Simulation summary

crystal	case	method	remark	result
overlayer of Al2O3 on (001)-oriented GaSb terminated by gallium atoms	O atom (bonded to 3 Al at 1.71 to 1.86 Å; 6.0 Å into the amorphous Al2O3 from the interface) in a stack	HSE06 ΔSCF	atoms' shifts narrowly missed their lab check; one small model of the interface	O 1s binding energy shift relative to the average inside the amorphous Al2O3 -0.29 eV
amorphous In-Ga-Zn oxide (In:Ga:Zn = 1:4:1)	O atom (of a hydroxyl; neighbours Ga at 1.97 Å (which has 4 O), Ga at 2.04 Å (4 O), Zn at 2.09 Å (4 O); H at 1.002 Å; 1.0 Å from the defect) at interstitial H (charge -1; as a hydroxyl; nearest metals Ga at 2.3 Å, Zn at 2.6 Å, Ga at 2.6 Å, In at 2.8 Å and Zn at 2.9 Å)	LAK ΔSCF on r²SCAN geometries	a learned potential made the glass; metals trap two of the electrons, and in HSE06 such forms are almost never as stable as charge +1; includes a lasting rearrangement of the glass; without the cell's charged background, about 0.2 eV higher per unit of positive charge	O 1s core-level binding energy shift relative to the O average in the defect-free film 1.95 eV
non-crystalline In–Ga–Zn oxide with [In]:[Ga]:[Zn] = 3:1:1	O atom (neighbours Ga at 1.89 Å (which has 4 O), Zn at 2.03 Å (4 O), In at 2.23 Å (5 O), In at 2.39 Å (6 O)), quenched, defect-free, sample ID 5	r²SCAN ΔSCF	not checked against measurements; a learned potential made the glass	O 1s core-level binding energy shift relative to the O average in the defect-free film 0.11 eV
Si3N4(0001) (β phase, NH2: 6.0 nm⁻², NH: 6.0 nm⁻²)	O atom (in C2CoNO3; bonded to N) of the adsorbed product of the step Co(CO)3(NO) → Co(CO)2(NO)* + CO, coverage = 0.67/nm2	HSE06 ΔSCF on r²SCAN+rVV10 geometries	not checked against measurements; the product may have lower forms; less sure, as electrons probably drifted into a level that the hole pulls down	ΔBE(O 1s) vs. O bonded to N in Co(CO)3(NO)(g) -3.18 eV
hydroxylated monoclinic ZrO2(001) surface (7.5 bridging OH/nm²)	O atom (in C9H21O3Ti; bonded to C and Ti, and to Zr of the surface) of the adsorbed product of the step O-H* + Ti(OiPr)4 → O-Ti(OiPr)3* + iPrOH, coverage = 0.93/nm2	PBEsol ΔSCF on r²SCAN+rVV10 geometries	not checked against measurements; the product may have lower forms	O 1s core-level shift (CLS) vs. O bonded to C and Ti in gas-phase Ti(OiPr)4 -0.20 eV
amorphous SiO2 on amorphous InGaZnO4 (model 2)	O atom (bonded to 1 H at 0.97 Å, 1 Ga at 1.99 Å, 1 Zn at 2.17 Å and 1 In at 2.20 Å; bonded to the added H; 3.2 Å into the amorphous InGaZnO4 from the interface) at Cu on Ga's site with added H (charge 0; spin moment 1 μB; 3.6 Å into the amorphous InGaZnO4 from the interface) in a stack	r²SCAN ΔSCF on HSE06 geometries	atoms' shifts narrowly missed their lab check; one small model of the interface; the mean of any spin-split line; a lower structure may be missing	O 1s core-level shift relative to the same atom in the defect-free structure 2.17 eV
Ga-Zn-O in the amorphous phase (Ga:Zn at. ratio 1:5)	O atom (neighbours Ga at 1.91 Å (which has 5 O), Zn at 1.93 Å (4 O), Zn at 2.05 Å (4 O), Zn at 2.08 Å (4 O); 2.76 Å from the defect) at interstitial H (charge -1; as H on metal; nearest metals Zn at 1.6 Å, Ga at 2.6 Å, Zn at 2.7 Å, Zn at 3.0 Å and Ga at 3.0 Å)	LAK ΔSCF on r²SCAN geometries	not checked against measurements; a learned potential made the glass; usually not the lowest form at this charge; includes a lasting rearrangement of the glass; without the cell's charged background, about 0.2 eV higher per unit of positive charge	O 1s core-level binding energy shift relative to the O average in the defect-free film 0.18 eV
amorphous SiO2 surface with OSiMe3 and OH densities of 2.1 and 2.1 nm⁻², respectively	O atom (in O3; bonded to O, and to C of the surface) of reacted O3 (turned into CH3O3 (with CH3 from the slab, on Si)), coverage = 0.69/nm2	r²SCAN ΔSCF on r²SCAN+rVV10 geometries	not checked against measurements; one small patch, and a learned potential made the glass; the surface is metastable, as it has a lower form; other products may be lower	ΔBE(O 1s) vs. O bonded to O in O3(g) -2.97 eV; O 1s core-level shift in the initial-state approximation (referenced to O bonded to O in gas-phase O3) -1.51 eV; final-state contribution to the O 1s core-level shift relative to O bonded to O in gas-phase O3 -1.46 eV